Formula & Space group & Method & Average distance from the F site to the atoms in its nearest-neighbour shell [angstrom] \\
\hline
C3H5AuFN & P21/m & HSE06+D3 & 1.966 \\
C7H5FO2 (fluorobenzoic acid) & P21 & HSE06+D3 & 1.365 \\